First-principles data

According to r2SCAN, CaAu3In3 [Pmmn] has an Au 5d electron count per atom (filled states) of 9.7, a DOS-weighted average of E − EF over occupied Au 5d states of -4.94 eV, an In 5s electron count per atom (filled states) of 1.3, a DOS-weighted average of E − EF over occupied In 5s states of -5.58 eV, an In 5p electron count per atom (filled states) of 2.3 and a DOS-weighted average of E − EF over occupied In 5p states of -3.35 eV.
According to r²SCAN+rVV10, Rb2AcNpTe4 [P2/m] has a Rb 4p electron count per atom (filled states) of 6.0, a centre of gravity of the occupied Rb 4p states with respect to the top of the valence band of -11.38 eV, an Ac 6d electron count per atom (filled states) of 1.9, an Ac 5f electron count per atom (filled states) of 0.4, a centre of gravity of the occupied Ac 5f states with respect to the top of the valence band of -2.63 eV and a Np 6d electron count per atom (filled states) of 1.9.
At the r²SCAN+rVV10 level, B1 HoSb shows a Ho 5d electron count per atom (filled states) of 2.0, a Sb 5s electron count per atom (filled states) of 1.5, a DOS-weighted average of E − EF over occupied Sb 5s states of -9.19 eV, a Sb 5p electron count per atom (filled states) of 3.9 and a DOS-weighted average of E − EF over occupied Sb 5p states of -2.33 eV.
According to r²SCAN+rVV10, Ca10Bi4O3 [I4/mmm] has a Bi 6s electron count per atom (filled states) of 1.8, a DOS-weighted average of E − EF over occupied Bi 6s states of -12.05 eV, a Bi 6p electron count per atom (filled states) of 4.9, a DOS-weighted average of E − EF over occupied Bi 6p states of -3.55 eV, an O 2p electron count per atom (filled states) of 5.4 and a DOS-weighted average of E − EF over occupied O 2p states of -6.01 eV.
At the r2SCAN level, Na2RaSn [Pmmn] shows a Sn 5s electron count per atom (filled states) of 1.7, a DOS-weighted average of E − EF over occupied Sn 5s states of -6.38 eV, a Sn 5p electron count per atom (filled states) of 4.2 and a DOS-weighted average of E − EF over occupied Sn 5p states of -0.94 eV.
According to r2SCAN, Ca2HfPt4Ga3 [P-4m2] has a Hf 5d electron count per atom (filled states) of 3.0, a DOS-weighted average of E − EF over occupied Hf 5d states of -3.06 eV, a Pt 5d electron count per atom (filled states) of 9.0, a DOS-weighted average of E − EF over occupied Pt 5d states of -3.87 eV, a Ga 4s electron count per atom (filled states) of 1.3 and a DOS-weighted average of E − EF over occupied Ga 4s states of -7.01 eV.
According to r2SCAN, La4Y3In4 [Immm] has a La 5d electron count per atom (filled states) of 2.3, a DOS-weighted average of E − EF over occupied La 5d states of -1.09 eV, a La 4f electron count per atom (filled states) of 0.1, a DOS-weighted average of E − EF over occupied La 4f states of -0.76 eV, an Y 4d electron count per atom (filled states) of 1.9 and a DOS-weighted average of E − EF over occupied Y 4d states of -1.31 eV.
According to r2SCAN, ZrGaSn [Cmcm] has a Zr 4d electron count per atom (filled states) of 3.1, a DOS-weighted average of E − EF over occupied Zr 4d states of -1.82 eV, a Ga 4s electron count per atom (filled states) of 1.1, a DOS-weighted average of E − EF over occupied Ga 4s states of -6.36 eV, a Ga 4p electron count per atom (filled states) of 2.2 and a DOS-weighted average of E − EF over occupied Ga 4p states of -2.67 eV.
According to r2SCAN, BaY2Ga6 [P6/mmm] has a Ga 4p electron count per atom (filled states) of 2.5 and a DOS-weighted average of E − EF over occupied Ga 4p states of -2.57 eV.
According to r2SCAN, La3Ni2IrZn3 [P-62m] has an Ir 5d electron count per atom (filled states) of 8.4, a DOS-weighted average of E − EF over occupied Ir 5d states of -2.35 eV, a Zn 3d electron count per atom (filled states) of 9.9 and a DOS-weighted average of E − EF over occupied Zn 3d states of -7.19 eV.
At the r2SCAN level, SrNi5P3 [Cmcm] shows a Ni 3d electron count per atom (filled states) of 8.9, a DOS-weighted average of E − EF over occupied Ni 3d states of -2.45 eV, a P 3p electron count per atom (filled states) of 4.0 and a DOS-weighted average of E − EF over occupied P 3p states of -5.01 eV.
According to r²SCAN+rVV10, Ca3Rh [Cmcm] has a Rh 4d electron count per atom (filled states) of 9.1 and a DOS-weighted average of E − EF over occupied Rh 4d states of -1.79 eV.
At the r2SCAN level, ScNiGa4 [Cmcm] shows a Sc 3d electron count per atom (filled states) of 1.9, a DOS-weighted average of E − EF over occupied Sc 3d states of -2.27 eV, a Ni 3d electron count per atom (filled states) of 8.9, a DOS-weighted average of E − EF over occupied Ni 3d states of -2.49 eV, a Ga 4s electron count per atom (filled states) of 1.1 and a DOS-weighted average of E − EF over occupied Ga 4s states of -6.79 eV.
According to r2SCAN, KOsTeO6 [P312] has a Te 5p electron count per atom (filled states) of 1.3, a centre of gravity of the occupied Te 5p states with respect to the top of the valence band of -6.48 eV, an O 2p electron count per atom (filled states) of 4.9 and a centre of gravity of the occupied O 2p states with respect to the top of the valence band of -3.73 eV.
At the r2SCAN level, BaSrPd2Al4 [Amm2] shows a Ba 5p electron count per atom (filled states) of 6.0, a DOS-weighted average of E − EF over occupied Ba 5p states of -13.78 eV, a Pd 4d electron count per atom (filled states) of 9.4, a DOS-weighted average of E − EF over occupied Pd 4d states of -3.80 eV, an Al 3p electron count per atom (filled states) of 2.5 and a DOS-weighted average of E − EF over occupied Al 3p states of -2.56 eV.
At the r2SCAN level, Y3Rh4Zn [R-3m] shows an Y 4d electron count per atom (filled states) of 2.1, a DOS-weighted average of E − EF over occupied Y 4d states of -2.67 eV, a Rh 4d electron count per atom (filled states) of 8.5, a DOS-weighted average of E − EF over occupied Rh 4d states of -2.37 eV, a Zn 3d electron count per atom (filled states) of 10 and a DOS-weighted average of E − EF over occupied Zn 3d states of -7.02 eV.
According to r2SCAN, Sc2InS4 [Fd-3m] has a Sc 3d electron count per atom (filled states) of 1.6, an In 5s electron count per atom (filled states) of 1.2, a DOS-weighted average of E − EF over occupied In 5s states of -6.70 eV, an In 5p electron count per atom (filled states) of 1.4, a S 3p electron count per atom (filled states) of 4.8 and a DOS-weighted average of E − EF over occupied S 3p states of -4.48 eV.
At the r²SCAN+rVV10 level, Cs2SiS3 [C2/m] shows a Cs 5p electron count per atom (filled states) of 6.0, a centre of gravity of the occupied Cs 5p states with respect to the top of the valence band of -7.52 eV, a Si 3p electron count per atom (filled states) of 2.2, a S 3p electron count per atom (filled states) of 4.9 and a centre of gravity of the occupied S 3p states with respect to the top of the valence band of -1.62 eV.
At the r2SCAN level, Ba2Ir3As4 [Fmmm] shows a Ba 5p electron count per atom (filled states) of 6.0, a DOS-weighted average of E − EF over occupied Ba 5p states of -14.19 eV, an Ir 5d electron count per atom (filled states) of 8.0, a DOS-weighted average of E − EF over occupied Ir 5d states of -3.53 eV, an As 4s electron count per atom (filled states) of 1.8 and a DOS-weighted average of E − EF over occupied As 4s states of -11.49 eV.
At the r2SCAN level, Sc2Zr2Ir3 [R-3m] shows a Sc 3d electron count per atom (filled states) of 1.8, a DOS-weighted average of E − EF over occupied Sc 3d states of -2.19 eV, a Zr 4d electron count per atom (filled states) of 3.0, a DOS-weighted average of E − EF over occupied Zr 4d states of -3.12 eV, an Ir 5d electron count per atom (filled states) of 8.0 and a DOS-weighted average of E − EF over occupied Ir 5d states of -3.21 eV.
According to r2SCAN, Ba4MgSn3O12 [Im-3m] has a Ba 5p electron count per atom (filled states) of 5.9, a DOS-weighted average of E − EF over occupied Ba 5p states of -10.25 eV, a Sn 5s electron count per atom (filled states) of 0.6, a DOS-weighted average of E − EF over occupied Sn 5s states of -6.39 eV, a Sn 5p electron count per atom (filled states) of 0.9 and a DOS-weighted average of E − EF over occupied Sn 5p states of -3.67 eV.
According to r²SCAN+rVV10, Tl4SeClF [P21/m] has a Tl 6s electron count per atom (filled states) of 1.8, a centre of gravity of the occupied Tl 6s states with respect to the top of the valence band of -4.59 eV, a Tl 6p electron count per atom (filled states) of 0.8, a centre of gravity of the occupied Tl 6p states with respect to the top of the valence band of -3.39 eV, a Se 4p electron count per atom (filled states) of 4.5 and a centre of gravity of the occupied Se 4p states with respect to the top of the valence band of -1.60 eV.
According to r²SCAN+rVV10, C22H28MnN6O10S2 [P-1] has a N 2p electron count per atom (filled states) of 3.3, a centre of gravity of the occupied N 2p states with respect to the top of the valence band of -5.09 eV, a H 1s electron count per atom (filled states) of 0.5, a centre of gravity of the occupied H 1s states with respect to the top of the valence band of -7.64 eV, a Mn 3d electron count per atom (filled states) of 5.2 and a centre of gravity of the occupied Mn 3d states with respect to the top of the valence band of -1.82 eV.
According to r2SCAN, PaCu4Al2 [I4/mmm] has a Pa 6d electron count per atom (filled states) of 3.7, a DOS-weighted average of E − EF over occupied Pa 6d states of -3.44 eV, a Pa 5f electron count per atom (filled states) of 1.7, a DOS-weighted average of E − EF over occupied Pa 5f states of -1.63 eV, a Cu 3d electron count per atom (filled states) of 9.6 and a DOS-weighted average of E − EF over occupied Cu 3d states of -4.02 eV.